Computed values

When a free-standing 2D crystal of Sb2S3 [C2/m, No. 12] (thickness 1 layer) is calculated with PBE+D3(BJ), the electron affinity is 4.71 eV.

We ran DFT-PBE on a free-standing 2D crystal of BiSb3Te4Se2 (remark: doubtful) and found that its electron affinity is 4.29 eV.

We ran SCAN on a (10-10) film of GaN (about 8 Å thick, with In for the outermost Ga) and found that its electron affinity is 4.42 eV.

We ran revPBE+D3(BJ) on a free-standing 2D crystal of Janus SnSSe (5 layers thick) (remark: doubtful) and found that its electron affinity is 4.89 eV.

When a free-standing 2D crystal of BiSbSeTe2 [C2/m, No. 12] (2 layers thick) is calculated with r²SCAN+D4, the electron affinity is 4.42 eV.

We ran DFT-PBE on Ta substituting for Nb in a sheet of NbReS4 (25% Ta) and found that its electron affinity is 4.33 eV.

When the Pb3S2Se(11-20) surface [P-3m1, No. 164] (4.2 Å thin film) is calculated with LAK, the electron affinity is 2.92 eV.

We ran DFT (r2SCAN) on the (001) facet of galena (PbS) [Fm-3m, No. 225] (12.0 Å thin film) and found that its electron affinity is 2.98 eV. Experiment gives PbS (Fm-3m) an electron affinity of 4.6 eV (300 K).

We ran PBE0+D3(BJ) on a free-standing 2D crystal of TlGa3Ge4Te4 [Cm, No. 8] (2 layers thick) (remark: doubtful: the step to a band edge, which was taken from another method's bands, may not hold here) and found that its electron affinity is 3.86 eV.

When a free-standing 2D crystal of HfZrS4 [C2/m, No. 12] (2 layers thick) is calculated with DFT (LDA), the electron affinity is 5.63 eV.

We ran DFT-PBEsol on the (100) surface of TiBrCl [P4/nmm] (6.9 Å film) and found that its electron affinity is 3.60 eV.

We ran DFT (LDA) on the BAlAsBi(11-20) surface [R3m, No. 160] (7.9 Å thin film) and found that its electron affinity is 4.34 eV.